DFT results

compound, system, method, work function φ [eV]
GaGe2Bi, "film with its surfaces parallel to the (110) planes, ca. 8 Å thick", MS-B86bl, 4.16